Calculated properties

Formula  Symmetry  Functional  Result
O<sub>9</sub>Si<sub>3</sub>SrTi  P-6c2  r2SCAN meta-GGA  maximum phonon frequency 1130 cm-1; mean phonon frequency 484 cm-1; Θ<sub>D</sub> from the first moment of the phonon DOS 929 K; width of the largest phonon bandgap 90 cm-1; zero-point energy 90.1 meV/atom; constant-volume specific heat (Cv, 298 K) 0.626 J/(g K)
NiPY  P6<sub>3</sub>/mmc  r2SCAN meta-GGA  mean Y on-site force constant 112 N/m; mean Ni on-site force constant 134 N/m; mean P on-site force constant 167 N/m